Calculated properties

crystal & space group & case & method & calculated E_g [eV] & experimental value \\
\hline
Pt3PdLa4Si4 & Cc, no. 9 & - & r2SCAN-L & 0.00 & - \\
Cd5Zn2Se3Te4 & R3m & - & WC & 0.20 & - \\
LiH2OCl & Pmma, no. 51 & - & DD-PBE0 & 8.79 & - \\
AlKSe2 & I-42d, no. 122 & at 6 GPa & MN15 & 5.15 & - \\
YAgSn & P63mc & +3.6% biaxial strain in the (0001) plane & WC & 0.00 & - \\
Sc4AsTeSeS & P2/m, no. 10 & - & HSE06 & 0.00 & - \\
Zn4Ru2Sc3 & C2/m, no. 12 & - & PBEsol & 0.00 & - \\
Ag6Ni & I4/mmm, no. 139 & - & HISS & 0.00 & - \\
GaIn3PAs3 & Cm, no. 8 & - & HSE06 & 0.65 & - \\
GeSe2 & I-42d & +2.4% biaxial strain in the (001) plane & LAK & 2.26 & unstrained GeSe2 (amorphous): optical gap = 2.18 eV (298 K, Tauc gap) \\
Ag4Cu4Ir & I4/mmm, no. 139 & - & HSE06 & 0.00 & - \\
Hg3Mg3SSe5 & P3m1 & - & r2SCAN & 0.34 & - \\